First-principles data

We ran DFT-LDA on ScTaO4 (I41/a) and found that its calculated band gap E_g is 3.8 eV. We ran HSE on MgCdZnSe2S (C2, No. 5) and found that its calculated band gap E_g is 2.5 eV. When CaLaRu2Sn2 (P4mm) (+3% biaxial strain in the (001) plane) is calculated with rev-vdW-DF2, the calculated band gap E_g is 0.0 eV. When Sc2FeRu (P4/mmm, No. 123) is calculated with DFT-LDA, the calculated band gap E_g is 0.0 eV. We ran HSE on Y2IrSi (Amm2, No. 38) ([001] axis strained uniaxially by -2%) and found that its calculated band gap E_g is 0.0 eV. We ran SCAN0 on GaSb (gallium antimonide) (P4_2/mnm, No. 136) and found that its calculated band gap E_g is 1.3 eV. Experimentally, GaSb (sphalerite, F-43m) has a band gap of 0.7 eV. We ran HSE on VHg2 (I4/mmm, No. 139) (remark: doubtful: the cell isn't fully relaxed) and found that its calculated band gap E_g is 0.0 eV. We ran TPSS on V2NP (P6_3/mmc, No. 194) and found that its calculated band gap E_g is 0.0 eV. We ran HSE on Ag2Ga2SSe3 (C2, No. 5) and found that its calculated band gap E_g is 1.6 eV. We ran r²SCAN on RbK3Br4F4 (Amm2, No. 38) and found that its calculated band gap E_g is 2.3 eV. We ran SG4 on CdTiTa (P4/nmm, No. 129) and found that its calculated band gap E_g is 0.0 eV. When Y4Ru3Pd (P4/mmm, No. 123) is calculated with HISS, the calculated band gap E_g is 0.0 eV. We ran r²SCAN on Si3C2Ge (I-4m2) (-3% biaxial strain in the (100) plane) and found that its calculated band gap E_g is 0.0 eV. When BeTe (beryllium telluride) (P-3m1, No. 164) is calculated with DFT-LDA, the calculated band gap E_g is 1.8 eV. Experiment gives BeTe (F-43m) a band gap of 2.8 eV. When MgIr3 (Imm2) (-2.25% biaxial strain in the (001) plane, other dimensions held) is calculated with HSE, the calculated band gap E_g is 0.0 eV. When In2AlGaSe6 (P1, No. 1) (pressure: 2 GPa) is calculated with r²SCANh, the calculated band gap E_g is 2.0 eV. We ran HSE on CdZnS2 (R3m, No. 160) and found that its calculated band gap E_g is 2.4 eV. When CdRuPdIn (F-43m, No. 216) (using the MgRuPdIn cell parameters) is calculated with MS2, the calculated band gap E_g is 0.0 eV. When Mg2GeSe4 (Fd-3m) is calculated with GGA-PBEsol, the calculated band gap E_g is 0.0 eV. As measured, Mg2GeSe4 (orthorhombic, Pnma) has a band gap of 2.02 eV (single crystal). When In3GaSe2S2 (R3m, No. 160) (pressure: 4.5 GPa) is calculated with HSE06+D3(BJ), the calculated band gap E_g is 1.6 eV. We ran GGA-PBEsol on BaCO3 (Imm2) and found that its calculated band gap E_g is 4.2 eV. When IrNiCu (I4mm) (on the lattice of CoNiCu) is calculated with HISS, the calculated band gap E_g is 0.0 eV. We ran HISS on PtSBr2 (P2_1/m, No. 11) (biaxially strained by -1% in the (100) plane) and found that its calculated band gap E_g is 2.5 eV. When sinoite (disilicon dinitride oxide) (biaxially strained by +0.8% in the (100) plane) is calculated with DD-r²SCANH, the calculated band gap E_g is 8.1 eV.